DFT results

Cs₂HgSn₃S₈ (P2₁2₁2₁, #19), cell and ions relaxed in r2SCAN+rVV10 by hybrid DFT (HSE06) → theoretical minimum direct energy gap 2.60 eV; vs experimental value: band gap = 2.72 eV (orthorhombic)
skutterudite CeFe₄P₁₂, single point on the r2SCAN geometry by HSE06 with spin-orbit coupling → theoretical minimum direct energy gap 1.43 eV; vs experimental value: optical gap = 0.23 eV (filled skutterudite, optical)